First-principles data

[r²SCAN+rVV10 shifted to the HSE06 gap] CuAgTl₂Cl₄ [I4̄2m, tetragonal]: n(E ⊥ c) at 589 nm = 2.16, refractive index n_c at 589 nm = 2.31
[DFT-HSE06] La₅As₄N [I4, tetragonal]: calculated E_g^dir = 0.55 eV, calculated band gap in the presence of spin-orbit coupling = 0.14 eV, calculated smallest direct gap including spin–orbit coupling (SOC) = 0.40 eV
[DFT-HSE06] FeOHCl [P2₁/c, monoclinic]: calculated electronic band gap = 3.99 eV
[DFT-r2SCAN] BaGeRuO₆ [P312, trigonal] (remark: elastically unstable): volumetric mass density = 5.21 g/cm3